Simulation summary

r2SCAN+rVV10 gives SiMe3(NMe2) adsorbed on amorphous SiO2 with 2.1 OSiMe3 and 2.1 OH per nm² (adsorbed without dissociation, 0.69/nm²) (remark: not checked against measurements; one small patch, and a learned potential made the glass; the surface is metastable, as it has a lower form) an energy of adsorption, negative when adsorption is favorable of -0.60 eV.